Simulation summary

1. NiSi2 in I4/mmm: DFT (PBEsol) Fermi-level density of states 0.567 states/eV per atom, mean magnitude of the group velocity on the Fermi surface 6.348 10⁵ m/s, energy relative to the fluorite phase 373.2 meV per atom
2. Pt2Fe3 in Immm: DFT (PBE) Fermi-level density of states 0.911 states/eV per atom, spin polarization P close to the Fermi level -61.48 %, largest atomic spin magnetic moment 2.894 μ_B
3. MoReTe4 in P-6m2: DFT (PBE) Fermi-level density of states 0.601 states/eV per atom, spin polarization P close to the Fermi level 43.87 %, largest atomic spin magnetic moment 0.478 μ_B
4. YAl₂Si₂ in P3̄m1: DFT (LDA) Fermi-level density of states 0.324 states/eV per atom
5. niggliite (PtSn), -1% strain applied along the [112̄0] axis: DFT (r2SCAN) Fermi-level density of states 0.363 states/eV per atom, mean magnitude of the group velocity on the Fermi surface 10.19 10⁵ m/s
6. CdCu₃O₄ in Pm: DFT (PBEsol) Fermi-level density of states 0.623 states/eV per atom
7. Ni₂CuSn in Fm3̄m: DFT (PBE) Fermi-level density of states 0.569 states/eV per atom, mean magnitude of the group velocity on the Fermi surface 6.066 10⁵ m/s, elastic stiffness constant C11 147.0 GPa, elastic stiffness constant C12 149.9 GPa, elastic stiffness constant C44 86.01 GPa
8. VN in P4/nmm, at 8 gigapascals: RPBE Fermi-level density of states 0.769 states/eV per atom, mean magnitude of the group velocity on the Fermi surface 4.492 10⁵ m/s
9. Mn in Fm3̄m: DFT (LDA) Fermi-level density of states 1.410 states/eV per atom, mean magnitude of the group velocity on the Fermi surface 4.270 10⁵ m/s
10. Co₂Cu₂InAl in P6̄m2: DFT (PBE) Fermi-level density of states 0.525 states/eV per atom, spin polarization P close to the Fermi level -18.37 %, largest atomic spin magnetic moment 1.061 μ_B
11. CsAg4Se3 in P4/mmm: DFT (LDA) Fermi-level density of states 0.379 states/eV per atom
12. C54 TiSi2 in Fddd, -2.4% biaxial strain in the (010) plane: DFT (r2SCAN) Fermi-level density of states 0.342 states/eV per atom
13. YSe in Fm-3m, on the lattice of YS: DFT (r2SCAN) Fermi-level density of states 0.425 states/eV per atom, mean magnitude of the group velocity on the Fermi surface 9.724 10⁵ m/s
14. PtNiSi₂ in Pmc2₁, +2% strain applied along the [010] axis: DFT (PBE) Fermi-level density of states 0.285 states/eV per atom, strain energy 2.753 meV per atom, tension-positive uniaxial stress 3.085 GPa
15. NbMoSe3S in P3m1, +1.5% biaxial strain in the (0001) plane: DFT (PBEsol) Fermi-level density of states 0.513 states/eV per atom
16. Fe₃Cu₃Sn₂ in P6̄m2: DFT (PBEsol) Fermi-level density of states 0.394 states/eV per atom, spin polarization P close to the Fermi level 1.73 %, largest atomic spin magnetic moment 2.474 μ_B
17. VSSe in P3̄m1: r²SCAN+rVV10 Fermi-level density of states 0.143 states/eV per atom, spin polarization P close to the Fermi level -63.01 %, largest atomic spin magnetic moment 0.995 μ_B
18. Ti₂S₃O in Amm2, -0.8% strain applied along the [010] axis: DFT (PBEsol) Fermi-level density of states 0.070 states/eV per atom, strain energy 0.701 meV per atom, tension-positive uniaxial stress -1.631 GPa
19. Ag₂Ga in P6̄2m, at 3 gigapascals: DFT (PBE) (remark: doubtful) Fermi-level density of states 0.335 states/eV per atom
20. Sr₂RuPbO₆ in I4/m: DFT (PBE) Fermi-level density of states 0.217 states/eV per atom, spin polarization P close to the Fermi level -52.82 %, largest atomic spin magnetic moment 1.718 μ_B
21. TiSSe in P3m1: r²SCAN+rVV10 Fermi-level density of states 0.124 states/eV per atom
22. Fe₃NiP in Pm3̄m: DFT (PBE) Fermi-level density of states 1.203 states/eV per atom, spin polarization P close to the Fermi level -66.03 %, largest atomic spin magnetic moment 2.079 μ_B
23. Cu7Zn in P2/m: DFT (PBEsol) Fermi-level density of states 0.296 states/eV per atom
24. CaZrSi₂ in Amm2, (001)-plane biaxial strain: +1%: DFT (PBEsol) Fermi-level density of states 0.482 states/eV per atom, mean magnitude of the group velocity on the Fermi surface 4.048 10⁵ m/s, strain energy 2.873 meV per atom, average in-plane stress (tensile positive) 2.287 GPa
25. InCuSe in Cmme: rSCAN Fermi-level density of states 0.193 states/eV per atom
26. Pd₃Zn₃Al₂ in Pmm2, at 6 gigapascals: DFT (LDA) Fermi-level density of states 0.284 states/eV per atom
27. InGaSe₃ in P6₃/mmc, at the lattice parameters of InGaS₃: DFT (PBE) Fermi-level density of states 0.024 states/eV per atom
28. CaCoO₂ in P4/mmm, +1.6% strain applied along the [100] axis: BLYP+U Fermi-level density of states 0.296 states/eV per atom, mean magnitude of the group velocity on the Fermi surface 3.997 10⁵ m/s, spin polarization P close to the Fermi level -64.90 %, largest atomic spin magnetic moment 2.409 μ_B
29. Ti in Im-3m: DFT (r2SCAN) Fermi-level density of states 2.093 states/eV per atom, mean magnitude of the group velocity on the Fermi surface 2.985 10⁵ m/s
30. 1T-PtSe2 in P-3m1: PBE+D3(BJ) Fermi-level density of states 0.261 states/eV per atom
31. TiTa3C4 in Pmmm: DFT (LDA) (remark: doubtful: the k-mesh, or the interpolation on it, may be too coarse) Fermi-level density of states 0.367 states/eV per atom
32. La₂TiInO₆ in P4/mmm: LAK Fermi-level density of states 0.377 states/eV per atom